DFT results

According to DFT-r2SCAN, the (1 0 0) surface of Ba8AuTa7O16N8 (P4mm) has a surface energy of 1.0 J/m2.
At the DFT-r2SCAN level, the (20-21) surface of DyRhBi (P-62m) shows a surface energy of 0.9 J/m2.
At the r²SCAN+rVV10 level, the (1 0 0) surface of Sc3MoN4 (I-43m) shows a surface energy of 1.7 J/m2.
At the DFT-r2SCAN level, the (010) surface of TaWMo (Fmm2) shows a surface energy of 3.0 J/m2.
According to r²SCAN+rVV10, the (01-12) surface of In2BiTe (R-3m) has a surface energy of 0.6 J/m2.
According to DFT-r2SCAN, the (1 1 0) surface of Pt2PdSi (Cmcm) has a surface energy of 1.6 J/m2.
According to DFT-r2SCAN, the (100) surface of Sr8Ga7 (P213) has a surface energy of 0.6 J/m2.
At the DFT-r2SCAN level, the (1 0 1) surface of Mn3Co4Al (I4/mmm) shows a surface energy of 2.6 J/m2.
According to r²SCAN+U, the (101) surface of BaCaFeF7 (P21/c) has a surface energy of 0.5 J/m2.
According to DFT-r2SCAN, the (11-20) surface of GdCo3Ga2 (P6/mmm) has a surface energy of 1.6 J/m2.
At the DFT-r2SCAN level, the (1 1 2) surface of CaTiPd6 (P4/mmm) shows a surface energy of 1.4 J/m2.
At the r²SCAN+rVV10 level, the (0 4 1) surface of europium(III) iodide (Cmcm) shows a surface energy of 0.2 J/m2.
According to DFT-r2SCAN, the (001) surface of Ta3W4 (I4/mmm) has a surface energy of 3.5 J/m2.
At the DFT-PBEsol level, the (001) surface of Ca3Ni2Ge3 (Cmcm) (no spin) shows a surface energy of 0.8 J/m2.
At the DFT-r2SCAN level, the (1 3 2) surface of Zn2BeO3 (Imm2) shows a surface energy of 1.2 J/m2.
According to DFT-r2SCAN, the (0 2 1) surface of Gd24ScGa7O48 (Cm) has a surface energy of 1.0 J/m2.
At the DFT-r2SCAN level, the (1 1 1) surface of Na2Zn2S3 (P2_1/c) (remark: perhaps lowered by a distortion) shows a surface energy of 0.3 J/m2.
According to DFT-r2SCAN, the (1 1 0) surface of NaCaTa2O6 (Cmmm) (remark: perhaps lowered by a distortion) has a surface energy of 1.1 J/m2.
At the DFT-r2SCAN level, the (10-11) surface of Co13Pt3 (P-6m2) shows a surface energy of 2.2 J/m2.
According to DFT-r2SCAN, the (0 1 0) surface of Rh8Zn5B4 (Cmmm) has a surface energy of 1.8 J/m2.
At the DFT-r2SCAN level, the (10-10) surface of MnBe2 (P6_3/mmc) shows a surface energy of 2.7 J/m2.
According to r²SCAN+rVV10, the (20-1) surface of Ba2SnTe3 (C2/c) has a surface energy of 0.3 J/m2.
According to DFT-r2SCAN, the (1 1 1) surface of Sc6Ir7Ga16 (Fm-3m) has a surface energy of 1.4 J/m2.
At the r²SCAN+rVV10 level, the (0 2 1) surface of Cu2GaTe3 (Cc) shows a surface energy of 0.6 J/m2.